{"formula": "SrPtIn2", "sg": "Cmcm", "case": "r2SCAN structure, axes a < c < b", "xc": "hybrid DFT (HSE06)", "a-axis ρ₀λ figure of merit in the constant-mean-free-path approximation [×10⁻¹⁶ Ω m²]": 19.4, "(ρ₀λ)_b, constant mean free path [×10⁻¹⁶ Ω m²]": 26.1, "(ρ₀λ)_c, constant mean free path [×10⁻¹⁶ Ω m²]": 14.0, "resistivity scaling figure of merit ρλ (constant-λ approximation, from orientation-averaged σ) [×10⁻¹⁶ Ω m²]": 18.6}
{"formula": "amorphous In-Zn oxide (In:Zn = 2:1)", "case": "In atom (bonded to 5 O; 3.50 Å from the defect) (the higher in coupling of 2 such) at interstitial H (charge -1; as H on metal; nearest metals Zn at 1.6 Å, Zn at 1.7 Å, In at 3.0 Å, Zn at 3.3 Å and In at 3.4 Å)", "xc": "DFT (r2SCAN)", "remark": "such values missed their lab check, which had only other elements; a learned potential made the glass; usually not the lowest form at this charge", "indium-115 quadrupolar coupling C_Q [MHz]": 281, "asymmetry parameter of the nuclear quadrupole interaction": 0.49}
{"formula": "dissociative ionization of gaseous GaClBr2 into GaClBr + Br⁺ + 2 e⁻ by electron impact", "xc": "r2SCAN-D4//ωB97X-D3(BJ)", "remark": "not checked against measurements", "thermodynamic threshold energy at 0 K [eV]": 15.31}
{"formula": "Si2N2O in the amorphous state", "case": "reaction Si-O + NH3 → Si-NH2 + H-O of one molecule with one Si-O bond, lowest found in a search over such bonds", "xc": "r2SCAN on r2SCAN+rVV10 geometries", "remark": "barely checked against measurements; a learned potential made the glass; probably about 0.2 eV too low, to judge by coupled cluster on molecules; the attacked bond doesn't fully break", "relative TS energy ΔETS (w.r.t. the gas-phase reactant and guest-free glass) [eV]": 0.57}
{"formula": "initially clean AlN(10-10) after adsorption of 19.4 H atoms per nm²", "case": "0.93 nm² cell", "xc": "r2SCAN+rVV10", "remark": "a rebuilt layer, which a real surface needn't reach; from a provisional projection", "bond-averaged H-N ICOHP for added H atoms with N coordination number 1 [eV]": -8.79, "mean ICOBI per H–N bond, added H with 1 N neighbours": 0.85}
{"formula": "zinc-blende ZnSe", "sg": "F-43m, no. 216", "case": "silicon incorporated on the selenium sublattice, in the growth that favours it most, with chemical potentials relative to the elements of 0 eV for Si and -1.7 eV for Se", "xc": "r2SCAN with HSE06 band edges + a polaron self-interaction correction", "remark": "not checked against measurements", "formation energy at the VBM for charge state -1 [eV]": 3.79, "defect formation energy E^f for a mid-gap Fermi level [eV]": 2.58}
{"formula": "gaseous MoSCl3", "case": "name: trichlorosulfidomolybdenum", "xc": "ωB97M-V//ωB97X-D3(BJ)", "E(cation//cation) − E(cation//neutral) [eV]": -0.26, "energy change on structural relaxation of the anion after vertical electron attachment [eV]": -0.39}
{"formula": "HfO2, polar orthorhombic phase (Pca21)", "case": "(001) film at +2% biaxial strain, single domain, axis 1 the long one and 3 along the polarization as counted from fluorite", "xc": "r2SCAN+rVV10", "remark": "not checked against measurements", "piezoelectric coefficient e33 [C/m2]": -2.03, "piezoelectric coefficient e31 [C/m2]": -2.84, "piezoelectric coefficient e32 [C/m2]": -1.75, "piezoelectric coefficient e15 [C/m2]": -0.55, "piezoelectric coefficient e24 [C/m2]": 0.45}
{"formula": "amorphous InGaZnO4 of low density (5.24 g/cm³)", "case": "Ga atom (bonded to 4 O at 1.81 to 1.88 Å), defect-free, quenched sample 5", "xc": "r2SCAN with semicore states", "remark": "such values missed their lab check; a learned potential made the glass", "C_Q(⁷¹Ga) [MHz]": -13.4}
{"formula": "SiH3 adsorbed on the Mo(110) surface precovered with 6.2 × 10^14 Br atoms/cm²", "case": "1.12 nm² cell", "xc": "r2SCAN+rVV10//rev-vdW-DF2", "remark": "the same calculation in rev-vdW-DF2 missed its lab check on clean surfaces; an adsorbed state may be short-lived", "ΔE_form (ref. SiH4(g) and H2(g)) [eV]": -1.60, "adsorption energy penalty vs. the clean surface (positive = weaker binding) [eV]": 0.76}
{"formula": "a-InGaZnO (In:Ga:Zn = 1:1:2)", "case": "Ga atom (bonded to 4 O; 3.27 Å from the defect) at interstitial H (charge -1; as H on metal; nearest metals Zn at 1.7 Å, In at 1.9 Å, Zn at 3.2 Å, Ga at 3.3 Å and Ga at 3.3 Å)", "xc": "DFT (r2SCAN)", "remark": "such values missed their lab check; a learned potential made the glass; usually not the lowest form at this charge", "C_Q(⁷¹Ga) [MHz]": -8.1, "asymmetry parameter of the nuclear quadrupole interaction": 0.52}
{"formula": "nitrogen substituting for oxygen in amorphous gallium zinc oxide with Ga:Zn = 1:2", "case": "at an O site originally bonded to Ga at 1.92 Å, Zn at 1.96 Å, Zn at 1.99 Å, Zn at 2.09 Å", "xc": "hybrid DFT (HSE06)", "remark": "a learned potential made the glass; not checked against measurements, and a related check on crystals missed; a single hole may be bound too weakly; one site in one model", "charge-state transition level (+/0) under the CBM [eV]": 1.19, "charge-state transition level (0/-) under the CBM [eV]": 1.61, "charge-state transition level (+/0) referenced to the VBM [eV]": 1.37, "charge-state transition level (0/-) referenced to the VBM [eV]": 0.95}